DFT results

formula; case; functional; remark; C_Q (e²qQ/h) of ¹⁷O [MHz]
amorphous InGaZnO4 of low density (4.75 g/cm³); "O atom (bonded to 1 In and 2 Ga; 2.25 Å from the defect) at interstitial H (charge -1; as H on metal; nearest metals Ga at 1.6 Å, Ga at 2.0 Å, Ga at 2.8 Å, Zn at 3.3 Å and In at 3.4 Å)"; HSE06 on r2SCAN geometries; "such values missed their lab check; a learned potential made the glass; usually not the lowest form at this charge"; -5.48